Q: What does DFT (r2SCAN) give for Ni on Al's site in zinc-blende AlAs [F-43m]?
A: The distance from the Ni atom to its nearest neighbour, As (charge -1) is 2.36 Å, the displacement of the Ni atom from the lattice site (charge -1) is 0.12 Å, the distance from the Ni atom to its nearest neighbour, As (charge -2) is 2.34 Å and the displacement of the Ni atom from the lattice site (charge -2) is 0.04 Å.